Simulation summary

We ran PBEsol on ordered Zr0.5Ti0.5N [C2/m] (remark: doubtful: it includes the strain energy of another functional's geometry) and found that its enthalpy of formation is -1.9 eV atom⁻¹. We ran r²SCAN+D3(BJ) on CdZnSe2 [Pmc21] (remark: doubtful: it includes the strain energy of another functional's geometry) and found that its enthalpy of formation is -0.8 eV atom⁻¹. When MnFe4Pt2Pd3 intermetallic [Pm] is calculated with PBE, the enthalpy of formation is -0.1 eV atom⁻¹. When TiSiC2 [P3m1] is calculated with LDA, the enthalpy of formation is -0.1 eV atom⁻¹. When KNaAgI3 (potassium sodium silver iodide) [Pmm2] is calculated with PBE, the enthalpy of formation is -1.1 eV atom⁻¹. When Na2TaNbO6 (sodium tantalum niobium oxide) [P4/mmm] is calculated with RPBE (remark: doubtful: it includes the strain energy of another functional's geometry), the enthalpy of formation is -2.4 eV atom⁻¹. We ran r²SCAN+rVV10 on HfTiSi2 [Cmmm] (remark: doubtful: it includes the strain energy of another functional's geometry) and found that its enthalpy of formation is -0.5 eV atom⁻¹. When ZrNb2MoN4 (zirconium niobium molybdenum nitride) [Cm] is calculated with PBEsol (remark: doubtful: it includes the strain energy of another functional's geometry), the enthalpy of formation is -1.1 eV atom⁻¹. When ordered CdS0.2Te0.8 [R3m] is calculated with PBEsol, the enthalpy of formation is -0.4 eV atom⁻¹. We ran MACE-MPA-0 (machine-learned potential) on WCo2Cu intermetallic [P3m1] and found that its enthalpy of formation is 0.3 eV atom⁻¹. We ran MACE-MPA-0 (machine-learned potential) on Mg4HfSnO8 [P2/m] and found that its enthalpy of formation is -2.8 eV atom⁻¹. We ran vdW-DF-cx on VW4GeSi9 [I4mm] (remark: doubtful: it includes the strain energy of another functional's geometry) and found that its enthalpy of formation is -0.3 eV atom⁻¹. We ran MACE-MPA-0 (machine-learned potential) on ordered Sn1.5Ge1.5N4 [R-3m] and found that its enthalpy of formation is 0.1 eV atom⁻¹. When LaLuO3 (lanthanum lutetium oxide) [P3m1] is calculated with LDA, the enthalpy of formation is -3.7 eV atom⁻¹. When a sheet of ordered Mg0.5Zn0.5Cl2 is calculated with SCAN (remark: doubtful: it includes the strain energy of another functional's geometry), the enthalpy of formation is -1.7 eV atom⁻¹. When Sn4Ge3 (tin germanide) [C2/m] is calculated with PW91 (remark: doubtful: it includes the strain energy of another functional's geometry), the enthalpy of formation is 0.2 eV atom⁻¹.